DFT results

| compound | symmetry | system | theory | remark | heat of solution ΔH_sol at the solubility limit [eV] | solute relaxation volume [Å³ per solute atom] |
|---|---|---|---|---|---|---|
| Co2Al9 | P2_1/c, No. 14 | dilute solid solution of tin | r²SCAN | it replaces Al | 0.74 | 6.2 |
| Ti5NiSb3 | P6_3/mcm, No. 193 | dilute solid solution of aluminum | r²SCAN | it replaces Ni | -0.01 | 4.3 |